{"formula": "amorphous 3:2:1 indium-gallium-zinc oxide", "case": "In atom (bonded to 5 O; 3.90 Å from the defect) at an O vacancy holding one H (charge -1; as H on metal; the missing O was bonded to 2 In and 1 Ga; nearest metals Ga at 1.9 Å, In at 2.3 Å, In at 2.3 Å, In at 3.3 Å and In at 3.5 Å)", "xc": "DFT-r2SCAN", "remark": "such values missed their lab check, which had only other elements; a learned potential made the glass; it may ionize in a larger cell; metals trap two of the electrons, and in HSE06 such forms are almost never as stable as charge +1", "¹¹⁵In C_Q [MHz]": 217, "ηQ": 0.74}